Computed values

ZnIn2SnO6 [R3, rhombohedral] | a search for surface states (r²SCAN) (remark: may differ on a face or cut of like energy; a learned potential puts a cut that couldn't be used 0.25 J/m² lower) | calculated reach of empty surface states into the gap 0.00 eV | calculated reach of filled surface states into the gap 0.65 eV | calculated part of the gap that surface states fill 0.65 eV
CdZn2Te3 [Cc, monoclinic] | DFT-r2SCAN | calculated least direct gap 1.52 eV
CoGa2O4 [P4122] | DFT-r2SCAN | formation energy -1.83 eV/atom
ferroelectric perovskite CdTiO3 [Pna21, orthorhombic], (100) face | r²SCAN+rVV10 | surface energy 1.28 J/m2
NiSi16N31 [R3, rhombohedral] | PBE0 | formation energy -0.43 eV/atom
Ho2IrGa3 [Cm], (20-1) surface | DFT-r2SCAN | surface energy 1.06 J/m2
YbHf15Ge16 [Cm, monoclinic], spin polarisation off | DFT-r2SCAN | volume 18.4 Å³/atom
SmHfF7 [P21/c, monoclinic] | DFT-r2SCAN (remark: 4f moments left out) | net magnetic moment 0.00 μB/atom
Ti5Sb3 [P63/mcm] | r²SCAN+rVV10 | largest atomic moment 0.47 μB | magnetisation 0.13 T | size of the spin polarisation at Fermi level 26 % | lead of parallel spins over the best other order 4 meV per magnetic atom
GdCd2Sn [P4/mmm] | DFT-r2SCAN | shear modulus 38 GPa | Young's modulus 95 GPa
Mg2Pd2Ga [Immm, orthorhombic], (101) face | DFT-r2SCAN | surface energy 1.15 J/m2
Rb3Bi2I6Br3 [P21/c], Te on I's site | the study of a defect (r²SCAN+rVV10, against HSE06's band edges) | defect's formation energy in mid-gap, under the growth that favours it 1.40 eV
ZrFeSb [F-43m, cubic], (100) face | DFT-r2SCAN | work function 3.26 eV
LiTaF6 [R-3, rhombohedral] | G0W0@r²SCAN | calculated band gap by G0W0 11.14 eV
KGe2N3 [Cmc21, orthorhombic], (010) face | DFT-r2SCAN | surface energy 1.14 J/m2
MgZn4O5 [P3m1, trigonal], (11-20) face | DFT-r2SCAN | ionization energy 5.89 eV
SnGeO4 [P21/c, monoclinic], (11-1) face | DFT-r2SCAN | ionization energy 7.93 eV
LiIn [Fd-3m, cubic] | DFT-r2SCAN | formation energy -0.36 eV/atom
Ba2InO4 [I4/mmm, tetragonal] | DFT-r2SCAN | bulk modulus 96 GPa
Hf3Ni2Rh3B [P-62m] | DFT-r2SCAN | volume 14.1 Å³/atom
Bi2AsS2 [P-1] | G0W0@r²SCAN | calculated band gap by G0W0 1.00 eV
NbSe2Br2 [P-1, triclinic], interstitial hydrogen atom (H_i) | r²SCAN+rVV10, against HSE06's band edges | defect's deepest level, from the nearer band edge 0.80 eV | defect's donor level, below the conduction-band bottom 1.58 eV | defect's acceptor level, above the valence-band top 0.80 eV | formation energy of interstitial H⁺ at the valence-band top 1.38 eV
Heusler MgNi2In | DFT-PBEsol | net magnetic moment 0.00 μB/atom
BaCuBi [P63/mmc, hexagonal], compare: mixture | RPBE against the same mixture relaxed again | energy in RPBE above the mixture of its competing phases 21 meV per atom
MgNi4As2 [P42/mnm, tetragonal] | DFT-r2SCAN | formation energy -0.32 eV/atom
Pd4Cu5Al [P-1, triclinic] | r²SCAN+rVV10 | density 9.92 g/cm³ | energy above competing phases 32 meV/atom | cohesive energy 4.52 eV/atom | states at Fermi level 0.26 per eV per atom
K2HgO2 [I4/mmm, tetragonal], (110) face | DFT-r2SCAN | ionization energy 4.28 eV
RbPrCdTe3 [Cmcm] | DFT-HSE06 (remark: 4f levels left out) | calculated least direct gap 2.19 eV | calculated band gap with spin-orbit coupling 1.87 eV
Bi8In3Nb4WO28 [P1, triclinic] | DFT-HSE06 | calculated band gap 0.73 eV
Cu2ZnSnSe3S [P1, triclinic] | HSEsol | calculated least direct gap 1.00 eV | density 5.53 g/cm³ | energy above competing phases 3 meV/atom; vs measured: Cu2ZnSn(S0.25Se0.75)4 (alloy, kesterite, I-4): optical gap 1.1 eV (film, solar cell absorber, S/(S+Se) ratio by EDS, external quantum efficiency)
TiWCu [P4/nmm, tetragonal], (103) face | DFT-r2SCAN | surface energy 2.59 J/m2
Zr5N4 [C2/m, monoclinic] | DFT-r2SCAN | net magnetic moment 0.00 μB/atom